DFT results

When TiSe deposited on β-Ga2O3 (001) is calculated with r2SCAN with HSE06 band edges (remark: this method failed its lab check), the Schottky barrier Φ_n is -0.10 eV and the Schottky barrier Φ_p is 4.29 eV.
We ran r2SCAN with HSE06 band edges on Eu deposited on ZnTe (001) (remark: this method failed a lab check: a barrier's change between two contacts on one III–V crystal; this method failed a lab check: a barrier's change between two nitrides or other such compounds on Si or Ge) and found that its Schottky barrier Φ_n is 0.68 eV and its Schottky barrier Φ_p is 1.27 eV.
When Rh (001)/Al2O3 (11−20) (corundum type) is calculated with r2SCAN+rVV10 with HSE06 band edges, the Schottky barrier Φ_n is 3.64 eV.
We ran r2SCAN+rVV10 with HSE06 band edges on Co (0001)/HfO2 (001) (tetragonal zirconia type) and found that its Schottky barrier Φ_n is 1.88 eV.
When NbPtSi deposited on 3C-SiC (110) is calculated with r2SCAN with HSE06 band edges (remark: this method failed its lab check), the Schottky barrier Φ_n is 1.01 eV and the Schottky barrier Φ_p is 1.22 eV.
We ran r2SCAN+rVV10 with HSE06 band edges on Fm-3m PaN(111) on Fm-3m MgO(100) (remark: this method failed a lab check: a barrier's change between two metals on one substrate) and found that its Schottky barrier Φ_n is 1.72 eV and its Schottky barrier Φ_p is 4.97 eV.
When ErAu on 3C-SiC(001) is calculated with r2SCAN with HSE06 band edges (remark: this method failed its lab check; 4f levels left out), the Schottky barrier Φ_n is 0.37 eV and the Schottky barrier Φ_p is 1.85 eV.
We ran HSE06 on P substituting for Si at the NiSi(212)/Si(001) interface (at a coverage of 1.69 × 10¹⁴ atoms cm⁻²) (remark: a nearly equal site gives another shift; an idealized interface; the same calculation in r2SCAN failed its lab check) and found that its n-type Schottky barrier Φ_Bn is 0.57 eV and its p-type Schottky barrier height is 0.58 eV.
When InSe monolayer in contact with AuIn2 (111) is calculated with r2SCAN+rVV10 with HSE06 band edges (remark: this method failed a lab check: a barrier's change between two contacts, against spectra), the Schottky barrier Φ_n is 0.199 eV and the Schottky barrier Φ_p is 2.213 eV.
We ran r2SCAN+rVV10 with HSE06 band edges on CoAl (110)/HfO2 (111) (baddeleyite type) and found that its Schottky barrier Φ_n is 1.74 eV.
When Be5Au on ZnO(0001) is calculated with r2SCAN with HSE06 band edges (remark: this method failed its lab check), the Schottky barrier Φ_n is -0.94 eV and the Schottky barrier Φ_p is 3.44 eV.
We ran r2SCAN with HSE06 band edges on RhPb2 deposited on GaSb (110) (remark: this method failed its lab check) and found that its Schottky barrier Φ_n is 0.34 eV and its Schottky barrier Φ_p is 0.19 eV.
When Cu (001)/scheelite-type CaWO4 (001) is calculated with r2SCAN+rVV10 with HSE06 band edges, the Schottky barrier Φ_n is 0.99 eV.
We ran HSE06 on oxygen on an interstitial interface site of a NiSi(010) film on Si(001) (at a coverage of 1.69 × 10¹⁴ atoms cm⁻²) (remark: another sort of site lies lower; an idealized interface; the same calculation in r2SCAN failed its lab check) and found that its n-type Schottky barrier Φ_Bn is 0.66 eV and its p-type Schottky barrier height is 0.49 eV.
We ran r2SCAN with HSE06 band edges on YCo2 deposited on ZnO (0001) (remark: this method failed its lab check) and found that its Schottky barrier Φ_n is 0.12 eV and its Schottky barrier Φ_p is 2.38 eV.
We ran r2SCAN with HSE06 band edges on Sn deposited on 3C-SiC (110) (remark: this method failed its lab check) and found that its Schottky barrier Φ_n is 0.43 eV and its Schottky barrier Φ_p is 1.79 eV.